crystal  symmetry  case  functional  result
Cd2Hg3ZnTe6  No. 8  (0 1 0)-oriented surface, 20.2 Å slab  WC  ionization energy 4.9 eV
BiSbTe3  No. 10  -  PET-OMat-S+D3(BJ) (machine-learned potential)  B_0 36 GPa